Calculated properties

At the GGA-PBEsol level, V3Zn (Pm-3m) shows a formation energy of 0.06 eV/atom.